We ran r2SCAN+U on CoRhF6 (P-1) and found that its B/G is 1.28, its longitudinal acoustic velocity is 4.10 km/s, its speed of sound (transverse waves) is 2.54 km/s, its mean acoustic wave velocity is 2.80 km/s, its Debye temperature θD is 362 K and its κ_min is 0.97 W/m·K. When C12H17N3O2 (P-1, #2) is calculated with r2SCAN+rVV10, the ΔE(VB1–VB2) is 0.00 eV. When CaCrO(PO4) (C2/c) is calculated with r2SCAN+U, the valence-band separation Ev1 − Ev2 within the VBM spin channel is 0.00 eV. When KZnPuS3 (Cmcm, #63) is calculated with r2SCAN+rVV10, the formation energy is -1.61 eV atom⁻¹.